DFT results

Formula	Case	Theory	Remark	Bond length d(C-H) [Å]	r(C_surf–F_ads) [Å]
non-crystalline SiO2 carrying 4.1 Si-CH3 terminations per nm² of surface	surface C atom (bonded to 3 H, and to F of the adsorbate; 1.4 Å below the adsorbate-free surface's top heavy atom) beside reacted XeF2 (split into Xe (with no bond to the surface), CH3F (with CH3 from the slab, with no bond to the surface) and F (on Si)), coverage 0.69 × 10¹⁴ cm⁻²	r2SCAN+rVV10	one small patch, and a learned potential made the glass; other products may be lower	1.09	1.39